Formula & Space group & Case & Theory & Result & measured \\
\hline
In$_{3}$BP$_{2}$As$_{2}$ & No. 160 & - & DFT-r2SCAN & lowest Γ-point phonon frequency excluding acoustic modes (imaginary reported as negative) 38.26 1/cm & - \\
ordered Hf$_{0.25}$Zr$_{0.75}$O$_{2}$ & No. 25 & -2% biaxial strain in the (100) plane & DFT-PBEsol & calculated minimum direct band gap 4.034 eV & - \\
La$_{2}$CrNiO$_{6}$ & No. 148 & - & DFT-PBE & net magnetization 0.40 μB per atom & - \\
ordered CdS$_{0.8}$Se$_{0.2}$ & No. 44 & +1.2% uniaxial strain along [001] & Stillinger-Weber (force field) & strain energy 0.900 meV per atom; applied uniaxial stress (σ > 0 for tension) 0.975 GPa & - \\
LiInTe$_{2}$ & No. 74 & - & DFT-r2SCAN & calculated band gap 0.00 eV & LiInTe2 (tetragonal, I-42d): band gap = 1.5 eV (direct) \\
Mg$_{3}$GeZn$_{2}$O$_{6}$ & No. 1 & - & DFT-PBEsol & volume 11.9 A^3/atom & - \\
Ca$_{2}$MnFeSi$_{2}$ & No. 115 & +6.75% shear strain between [001] and [100] & DFT-PBEsol & ⟨d$_{NN}$⟩ 2.525 Å; d$_{min}$(Ca–first shell) 2.933 Å; distance from Ca to its farthest first-shell neighbor 3.176 Å & - \\
AgCu$_{2}$Al & No. 156 & - & SevenNet-l3i5 (machine-learned potential) & elastic stiffness coefficient c$_{11}$ 173.3 GPa; elastic stiffness coefficient c$_{12}$ 105.2 GPa; elastic stiffness coefficient c$_{13}$ 91.55 GPa; elastic stiffness coefficient c$_{33}$ 152.8 GPa; elastic stiffness coefficient c$_{44}$ 10.65 GPa & - \\